DFT results

When monoclinic BaZr(BO3)2 [P2_1/m] is calculated with r²SCAN, the B0 is 93 GPa.
When hexagonal TaCoAs2 [P6_3/mmc] is calculated with r2SCAN+rVV10, the calculated bandgap is 0.00 eV.
We ran r²SCAN on tetragonal FeCo2Ga4 [P4/mmm] (remark: not an altermagnet) and found that its current spin polarization P (maximized over direction) is 0.00 %, its maximum altermagnetic splitting ΔE_max is 0.00 eV and its average AM spin splitting is 0.000 eV.
We ran r²SCAN on millerite (NiS) [R3m] and found that its shear modulus of elasticity is 65 GPa and its Young's modulus of elasticity is 150 GPa.
When tetragonal Al2C [I4_1/amd] is calculated with r²SCAN, the mean atomic volume is 12.1 Å³/atom.
We ran r²SCAN on monoclinic Ba3Nb2Mo2O12 [C2/c] and found that its calculated bandgap is 0.28 eV.
When trigonal MnAl9Si2 [P-3m1] is calculated with r²SCAN, the magnetic moment is 0.00 μ_B/atom.
When trigonal Sr2Y2O5 [P-3m1] is calculated with r²SCAN, the mean atomic volume is 16.6 Å³/atom.
When MgBeS2 [P3m1] is calculated with r2SCANh, the enthalpy of formation is -1.30 eV/atom.
We ran r²SCAN on monoclinic Ba2SrNb2As4 [C2/m] (remark: the magnetic order is undecided) and found that its magnetic moment is 0.00 μ_B/atom.
When trigonal K3DyF6 [P3m1] is calculated with r²SCAN (remark: 4f moments left out), the magnetic moment is 0.00 μ_B/atom.
We ran r2SCAN+rVV10 on orthorhombic Sr5Bi6NiO12Cl6 [Amm2] and found that its shear modulus of elasticity is 27 GPa and its Young's modulus of elasticity is 69 GPa.
We ran r²SCAN on a (221) slab of cubic Fe3Al [Pm-3n] and found that its surface energy σ is 2.21 J/m².
When Fe3Co4In [Im-3m] is calculated with r²SCAN, the crystallographic density Dx is 8.71 g cm⁻³, the energy above the lowest-energy combination of other phases is 129 meV atom⁻¹, the E_coh is 4.45 eV/atom and the total density of states (TDOS) at EF is 0.18 per eV per atom.
We ran r²SCAN on orthorhombic LaCoB4 [Pbam] and found that its calculated bandgap is 0.00 eV.
When hexagonal Co3Au [P6_3/mmc] is calculated with r²SCAN, the crystallographic density Dx is 12.34 g cm⁻³, the energy above the lowest-energy combination of other phases is 106 meV atom⁻¹, the E_coh is 4.29 eV/atom and the total density of states (TDOS) at EF is 0.64 per eV per atom.
When tetragonal Co3NiSn2 [P4/mmm] is calculated with r²SCAN, the crystallographic density Dx is 9.50 g cm⁻³, the energy above the lowest-energy combination of other phases is 335 meV atom⁻¹, the E_coh is 3.96 eV/atom and the total density of states (TDOS) at EF is 0.43 per eV per atom.
We ran r2SCAN+U on trigonal Zn2FeScO5 [P-3m1] and found that its magnetic moment is 0.00 μ_B/atom.
We ran r²SCAN on Mn2Ni2SiAs [Pmc21] and found that its maximum local magnetic moment is 3.64 Bohr magnetons, its magnetization is 1.06 T, its magnitude of the spin polarisation of the Fermi-level density of states is 62 % and its energy gain of the FM state over the most stable alternative spin configuration is 23 meV per magnetic atom.
When trigonal MnZrN2 [P3m1] is calculated with r²SCAN, the magnetisation with non-collinear order allowed is 0.00 T and the net moment per magnetic atom from an unconstrained noncollinear calculation is 0.00 Bohr magnetons.
We ran r²SCAN on hexagonal Y5C [P6_3/mmc] (remark: the magnetic order is undecided) and found that its magnetic moment is 0.08 μ_B/atom.
We ran r²SCAN on monoclinic Sr5GeAs2 [P2_1/c] and found that its calculated bandgap is 0.33 eV.
We ran r²SCAN on orthorhombic WCoBe [Imma] and found that its B0 is 241 GPa.
We ran r2SCAN+U on triclinic Mo19O48 [P1] (remark: the magnetic order is undecided) and found that its magnetic moment is 0.03 μ_B/atom.
When Rb2CuVO4 [P21/m] is calculated with r²SCAN, the crystallographic density Dx is 3.90 g cm⁻³, the energy above the lowest-energy combination of other phases is 19 meV atom⁻¹ and the E_coh is 4.75 eV/atom.
When a (111) slab of cubic Fe7Ge [Fm-3m] is calculated with r2SCAN+rVV10, the surface energy σ is 2.35 J/m².
We ran r2SCAN+rVV10 on orthorhombic Bi2IrO5 [Pbam] and found that its magnetic moment is 0.00 μ_B/atom.
When a (011) slab of orthorhombic Rb2LaF5 [Pnma] is calculated with r²SCAN, the surface energy σ is 0.35 J/m².
When orthorhombic SrY2Te4 [Pnma] is calculated with HSE06, the calculated bandgap is 1.45 eV.
When a (103) slab of tetragonal Sr2MgMn2P2O2 [I4/mmm] is calculated with r²SCAN, the E_vac − E_VBM is 3.05 eV.
We ran HSE06 on hexagonal Li6Tc3N6HF2 [P6_3/mmc] and found that its crystallographic density Dx is 4.96 g cm⁻³ and its energy above the lowest-energy combination of other phases is 18 meV atom⁻¹.
We ran r²SCAN on BaNiH4 [Cmcm] and found that its magnetic moment is 0.00 μ_B/atom.